{"compound": "Sn3Si7", "space_group": "R3m", "system": "-1.6% (0001) biaxial strain", "method": "PBEsol", "E_strain [meV atom⁻¹]": 6.090, "average in-plane normal stress (+ tensile, − compressive) [GPa]": -2.517}
{"compound": "B2 ruthenium monosilicide", "system": "-1% (001) biaxial strain", "method": "RPBE", "E_strain [meV atom⁻¹]": 4.394, "average in-plane normal stress (+ tensile, − compressive) [GPa]": -5.509}
{"compound": "TiTaRu2", "space_group": "P4/mmm", "system": "+2% uniaxial strain along [001]", "method": "PET-OMat-S (machine-learned potential)", "E_strain [meV atom⁻¹]": 2.727, "longitudinal stress in uniaxial tension (+) or compression (−) [GPa]": 3.036}
{"compound": "10H-SiC", "space_group": "P3m1", "system": "-3.6% uniaxial strain along [0001], other dimensions held", "method": "EDIP (force field)", "E_strain [meV atom⁻¹]": 19.41, "longitudinal stress in uniaxial tension (+) or compression (−) [GPa]": -16.86}
{"compound": "InN (indium nitride)", "system": "+2.4% (0001) biaxial strain", "method": "PBEsol", "E_strain [meV atom⁻¹]": 12.89, "average in-plane normal stress (+ tensile, − compressive) [GPa]": 5.592}
{"compound": "Mo2STe3", "space_group": "Imm2", "system": "+1% biaxial strain in the (010) plane", "method": "optB88-vdW", "E_strain [meV atom⁻¹]": 2.522, "average in-plane normal stress (+ tensile, − compressive) [GPa]": 1.566}
{"compound": "MnSe (manganese selenide)", "space_group": "Pmc2_1", "system": "-3% [100] uniaxial strain", "method": "PET-OMat-S+D3(BJ) (machine-learned potential)", "remark": "doubtful", "E_strain [meV atom⁻¹]": 2.690, "longitudinal stress in uniaxial tension (+) or compression (−) [GPa]": -1.070}
{"compound": "Zr2Ir", "space_group": "I4/mcm", "system": "+0.5% (001) biaxial strain", "method": "PET-MAD-S 1.6 (machine-learned potential)", "E_strain [meV atom⁻¹]": 0.955, "average in-plane normal stress (+ tensile, − compressive) [GPa]": 1.476}
{"compound": "PbSn4Te5", "space_group": "I4/mmm", "system": "+1% [100] uniaxial strain", "method": "rSCAN", "E_strain [meV atom⁻¹]": 0.607, "longitudinal stress in uniaxial tension (+) or compression (−) [GPa]": 0.567}
{"compound": "Fe3Co8Pd", "space_group": "P2/m", "system": "+1% (010) biaxial strain", "method": "PET-OMat-S (machine-learned potential)", "E_strain [meV atom⁻¹]": 1.080, "average in-plane normal stress (+ tensile, − compressive) [GPa]": 1.396}
{"compound": "InGaO3", "space_group": "Cm", "system": "+2% [010] uniaxial strain", "method": "PBE", "remark": "doubtful: it includes the strain energy of another functional's geometry", "E_strain [meV atom⁻¹]": -2.878}
{"compound": "Nb7Co6", "space_group": "R-3m", "system": "(0001)-plane biaxial strain: +2%, cell clamped out of plane", "method": "PET-MAD-S 1.6 (machine-learned potential)", "E_strain [meV atom⁻¹]": 15.15, "average in-plane normal stress (+ tensile, − compressive) [GPa]": 8.330}
{"compound": "LaAgW2O8", "space_group": "C2/m", "system": "-3% biaxial strain in the (001) plane", "method": "PBEsol", "E_strain [meV atom⁻¹]": 9.437, "average in-plane normal stress (+ tensile, − compressive) [GPa]": -3.599}
{"compound": "Cd2ZnS2Se", "space_group": "P3m1", "system": "+3.6% uniaxial strain along [11-20], other dimensions held", "method": "SevenNet-0 (machine-learned potential)", "E_strain [meV atom⁻¹]": 7.640, "longitudinal stress in uniaxial tension (+) or compression (−) [GPa]": 2.640}
{"compound": "In3GaAs4", "space_group": "P-43m", "system": "+0.8% [111] uniaxial strain", "method": "MACE-MPA-0 (machine-learned potential)", "E_strain [meV atom⁻¹]": 0.465, "longitudinal stress in uniaxial tension (+) or compression (−) [GPa]": 0.660}
{"compound": "calcite-type gallium borate", "space_group": "R-3c", "system": "(0001)-plane biaxial strain: +2.4%, cell clamped out of plane", "method": "PBEsol", "E_strain [meV atom⁻¹]": 16.30, "average in-plane normal stress (+ tensile, − compressive) [GPa]": 12.51}